Calculated properties

r2SCAN with HSE06's shift run on amorphous Zr54Ti26Al20 oxide (remark: a learned potential made the glass) finished: calculated Tauc gap = 4.395 eV, refractive index at 633 nm = 2.171
r2SCAN+rVV10 run on amorphous GeO2–Ta2O5–TiO2–Al2O3 (75.7 mol% GeO2, 9 mol% Ta2O5, 11.3 mol% TiO2, 4 mol% Al2O3) (remark: a learned potential made the glass) finished: density = 4.429 g/cm³, Young's modulus = 63.589 GPa, mean coordination of the cations = 4.452, mean bond length = 1.803 Å, formation energy = -2.182 eV/atom
hybrid DFT (HSE06) run on indium-gallium-zinc-oxygen glass (14.3 at.% In, 14.3 at.% Ga, 14.3 at.% Zn and 57.1 at.% O), Ce incorporated on the In site (remark: this method missed its lab check; a learned potential made the glass) finished: standard deviation over sites of the vertical level above valence band (charge 0 to +1) = 0.28 eV
DFT (r2SCAN) run on amorphous Fe64Si20B16 (at.%) (remark: a learned potential made the glass) finished: density = 6.64 g/cm³